Calculated properties

At the GGA-PBE level, ordered Sc0.25Al0.25In0.5N in P2/m, no. 10 (+2% (001) biaxial strain, out-of-plane dimension fixed) shows a lowest Γ-point phonon frequency excluding acoustic modes (imaginary reported as negative) of 66.53 cm^-1.
According to PET-OMAD-S (machine-learned potential), Hf3WO8 in P-4m2, no. 115 has a lowest Γ-point phonon frequency excluding acoustic modes (imaginary reported as negative) of 52.23 cm^-1.
At the PBE+D3(BJ) level, HfSSe in P3m1, no. 156 (-3.6% biaxial strain parallel to (0001)) shows a lowest Γ-point phonon frequency excluding acoustic modes (imaginary reported as negative) of 109.6 cm^-1.
According to PET-OMAD-S (machine-learned potential), a sheet of MoSeTe (uniaxial strain ε_xx = -3%, x ∥ shortest lattice vector) has a lowest Γ-point phonon frequency excluding acoustic modes (imaginary reported as negative) of 134.5 cm^-1.
According to MACE-MPA-0 (machine-learned potential), FeRhNi2 in Fm-3m, no. 225 has a lowest Γ-point phonon frequency excluding acoustic modes (imaginary reported as negative) of 147.3 cm^-1.
At the GGA-PBEsol level, MgZnSSe in P3m1 (+2.4% biaxial strain in the (0001) plane, other dimensions held) shows a lowest Γ-point phonon frequency excluding acoustic modes (imaginary reported as negative) of 70.56 cm^-1, an average electronic part of the relative permittivity of 5.568 and a directionally averaged long-wavelength refractive index of 2.360.
According to DFT-LDA, ordered In0.5Al0.5Sb in P-4m2, no. 115 has a lowest Γ-point phonon frequency excluding acoustic modes (imaginary reported as negative) of 47.64 cm^-1.
According to GFN1-xTB (tight binding), indium(III) phosphide (+2.4% biaxial strain parallel to (001)) has a lowest Γ-point phonon frequency excluding acoustic modes (imaginary reported as negative) of 319.9 cm^-1.
According to GGA-PBE, Be2TiGeO6 in R3, no. 146 has a lowest Γ-point phonon frequency excluding acoustic modes (imaginary reported as negative) of 107.2 cm^-1 and an average electronic part of the relative permittivity of 4.300.
According to MACE-MPA-0 (machine-learned potential), a sheet of BiSbSeTe2 (uniaxially strained in-plane by +1.6%, normal to a shortest lattice vector) has a lowest Γ-point phonon frequency excluding acoustic modes (imaginary reported as negative) of 38.12 cm^-1.
According to DFT-LDA, BaCuTeF in P4/nmm, no. 129 has a lowest Γ-point phonon frequency excluding acoustic modes (imaginary reported as negative) of -35.94 cm^-1.
At the DFT-LDA level, a sheet of molybdenum(IV) sulfide shows a lowest Γ-point phonon frequency excluding acoustic modes (imaginary reported as negative) of 289.4 cm^-1.
At the MACE-MPA-0 (machine-learned potential) level, Fe5Co3Pt2 in P4/mmm, no. 123 shows a lowest Γ-point phonon frequency excluding acoustic modes (imaginary reported as negative) of 60.24 cm^-1.
According to GGA-PBEsol, tetragonal lead titanium oxide in P4mm, no. 99 has a lowest Γ-point phonon frequency excluding acoustic modes (imaginary reported as negative) of 87.06 cm^-1.
At the GGA-PBEsol level, WMo2Si6 in C222, no. 21 (+1% uniaxial deformation along [100]) shows a lowest Γ-point phonon frequency excluding acoustic modes (imaginary reported as negative) of 169.8 cm^-1.
According to r2SCAN+rVV10, barium aluminum niobate in Fm-3m, no. 225 has a lowest Γ-point phonon frequency excluding acoustic modes (imaginary reported as negative) of 141.9 cm^-1.
According to GGA-PBE, LiF2H in R-3m (-2% biaxial strain in the (0001) plane) has a lowest Γ-point phonon frequency excluding acoustic modes (imaginary reported as negative) of 156.0 cm^-1, an average electronic part of the relative permittivity of 1.923, a directionally averaged long-wavelength refractive index of 1.387 and a birefringence n_∥ − n_⊥ relative to the optic axis of 0.106. Experiment gives unstrained LiF2H (R-3m) a refractive index of 1.319 (at 589 nm, middle principal value).
At the MACE-MPA-0 (machine-learned potential) level, HfSiC2 in P63mc, no. 186 shows a lowest Γ-point phonon frequency excluding acoustic modes (imaginary reported as negative) of 28.36 cm^-1.
At the DFT-LDA level, 2H-germanium (+1% uniaxial deformation along [11-20]) shows a lowest Γ-point phonon frequency excluding acoustic modes (imaginary reported as negative) of 52.99 cm^-1.
According to GGA-PBEsol, ordered Sn0.25Si0.75C in P-43m, no. 215 has a lowest Γ-point phonon frequency excluding acoustic modes (imaginary reported as negative) of 219.5 cm^-1.
According to PET-OMat-S+D3(BJ) (machine-learned potential), vacancy-ordered double perovskite cesium hexachlorohafnate has a lowest Γ-point phonon frequency excluding acoustic modes (imaginary reported as negative) of 50.24 cm^-1.
At the SevenNet-l3i5 (machine-learned potential) level, ordered InAs0.5Sb0.5 in P-4m2, no. 115 (at a pressure of 3 GPa) shows a lowest Γ-point phonon frequency excluding acoustic modes (imaginary reported as negative) of 26.68 cm^-1.
At the PET-OMat-S (machine-learned potential) level, WNbCo6 in P-6m2, no. 187 shows a lowest Γ-point phonon frequency excluding acoustic modes (imaginary reported as negative) of 113.1 cm^-1.
According to GGA-PBEsol, a sheet of zirconium diselenide (uniaxial strain ε_xx = +2.4%, x ∥ shortest lattice vector) has a lowest Γ-point phonon frequency excluding acoustic modes (imaginary reported as negative) of 101.6 cm^-1.